Computed values

| formula | space group | case | theory | calculated bandgap energy [eV] | observed |
|---|---|---|---|---|---|
| La2PtGe3 | Imm2 | on the lattice of La2PtSi3 | r2SCAN | 0.00 | - |
| MoPt2-type VPt2 | Immm | - | mBEEF | 0.00 | - |
| KGaSi | P-6m2 | - | r2SCAN | 0.33 | - |
| InGa3P3Sb | R3m | - | vdW-DF-cx | 0.00 | - |
| KCuCl<sub>2</sub> | I-42d, #122 | +0.75% biaxial strain in the (001) plane | MS1 | 1.70 | - |
| AlNaRb2Cl6 | Fm-3m | - | GW (G0W0 from HSE06) | 7.60 | - |
| akimotoite (MgSiO3) | R-3 | - | HSE06+D3(BJ) | 8.30 | MgSiO3 (enstatite, Pbca): band gap = 8.8 eV (300 K, normal-incidence specular reflectance) |
| Ge<sub>2</sub>SeTe | R3m, #160 | +3% uniaxial strain along [1-100], other dimensions held | r²SCAN0 | 1.17 | - |